Simulation summary

The reaction O-H* + MoO2Cl2 → O-MoO2Cl* + HCl at a full inhibitor layer of 1,2-ethanedithiol (bound by ethanedithiol + OH* → C2H5S2* + H2O; 2.7 per nm²) on a-Al₂O₃ (7.2 OH/nm²) (in-plane cell area 1.11 nm², pressure of the gas 10 Pa) was studied in transition-state theory on optB88-vdW//r2SCAN+rVV10 (remark: not checked against measurements; one patch of a glass that a learned potential made; the slab has a lower form; with estimated vibrations), where its log10 of the net rate per site in s⁻¹ at 250 °C, ignoring competing reactions equals -5.7, its log10 of the net rate per site in s⁻¹ at 400 °C, ignoring competing reactions equals -4.8 and its log10 of the net rate per site in s⁻¹ at 550 °C, ignoring competing reactions equals -4.2.
Within transition-state theory on optB88-vdW//r2SCAN+rVV10, the reaction Mo(CO)6 → Mo(CO)5* + CO* at a full inhibitor layer of 2,2,6,6-tetramethyl-3,5-heptanedione (enol) (bound by Hthd → C11H19O2* + ½ H2; 1.3 per nm²), less one molecule per cell, on pristine Mo(110) (in-plane cell area 1.54 nm², pressure of the gas 10 Pa) (remark: not checked against measurements; from a constrained structure, not a true saddle; with estimated vibrations) is found to have a log10 of the net rate per site in s⁻¹ at 150 °C, ignoring competing reactions of 4.2, a log10 of the net rate per site in s⁻¹ at 250 °C, ignoring competing reactions of 4.1 and a log10 of the net rate per site in s⁻¹ at 350 °C, ignoring competing reactions of 4.0.